MgRuNiAl (space group F-43m), (110) surface, 16.8 Å film by optB88-vdW → vacuum work function 4.23 eV